Simulation summary

Compound; Space group; System; Theory; Remark; Result
ZrPtGe; Pnma; (001) surface, 15.3 Å film; HSEsol; -; computed VBM–CBM gap 0.00 eV
La4SbP2Se; P2/m; -; HSE06; -; density of states within about 0.4 eV of the Fermi energy 0.258 states/eV per atom
rhombohedral NiAgF2; R-3m; (11-20) face, 7.3 Å film; SevenNet-l3i5 (machine-learned potential); -; surface energy σ 0.66 J/m²
monoclinic Ba2Cu2Cd2S5; C2/m; nickel dopant on a copper site (NiCu), 1 in 6; PET-OMat-S (machine-learned potential); -; substitution energy 0.62 eV
Al8C3N4; R-3m; As substituting for Al (next to 1 N), 1 in 24; HSE06; doubtful: it includes the strain energy of another functional's geometry; substitution energy 4.63 eV
monoclinic YAu8Al4; C2/m; neutral carbon interstitial (C_i), 26-atom cell; PBEsol; -; density of states within about 0.4 eV of the Fermi energy 0.315 states/eV per atom
tetragonal CoAl2; P4/mmm; neutral nitrogen interstitial (N_i), 24-atom cell; r²SCAN; -; density of states within about 0.4 eV of the Fermi energy 0.329 states/eV per atom
YNi2Zn3; P6/mmm; neutral Y-on-Ni antisite, 36-atom cell; r²SCAN; -; density of states within about 0.4 eV of the Fermi energy 0.532 states/eV per atom